Simulation summary

1. a free-standing (011) film of 8 cation layers cut from polar orthorhombic (Pca21) ZrO2, polar axis c, with 2 × (O replaced by 2 F) on each face per 38 Å² cell: r2SCAN on r2SCAN+rVV10 geometries (remark: not checked against measurements; includes the effect of the field from its faces' net charge; it may have no barrier to the lower form; only metastable) surface excess energy per unit area, averaged over the top and bottom surfaces and referenced to the crystal and free HF and H₂O at 0 K -0.371 J m⁻², E_form referenced to monoclinic P21/c bulk and free molecular HF and H₂O at 0 K -59.7 meV per cation
2. free-standing Hf₀.₅Zr₀.₅O₂ slab (parent phase: tetragonal P42/nmc, orientation: (112), cation layers: 8), indices based on a 3.6 × 3.6 × 5.2 Å unit cell, layered Hf/Zr ordering, 5 adsorbed H₂O per face, 37 Å² surface cell: LDA on r2SCAN+rVV10 geometries (remark: not checked against measurements; the film left that phase as it relaxed, and what it became depends on the search) surface excess energy per unit area relative to the parent crystal and gaseous H₂O at 0 K, averaged over both sides -1.763 J m⁻², relative energy (references: bulk monoclinic P21/c and free H₂O, 0 K) -419.8 meV per cation
3. vacuum-separated HfO₂ (101) slab containing 8 cation planes and constructed from the non-centrosymmetric orthorhombic structure (space group Pca2_1), P ∥ c, 3 × (O → 2 F) per face, 36 Å² cell: PBEsol on r2SCAN+rVV10 geometries (remark: not checked against measurements; includes the effect of the field from its faces' net charge; it may have no barrier to the lower form; only metastable) surface excess energy per unit area, averaged over the top and bottom surfaces and referenced to the crystal and free HF and H₂O at 0 K -0.621 J m⁻², E_form referenced to monoclinic P21/c bulk and free molecular HF and H₂O at 0 K -116.4 meV per cation, E(products) − E(reactants) per O replaced by 2 F when the clean slab reacts with HF and liberates H₂O -1.962 eV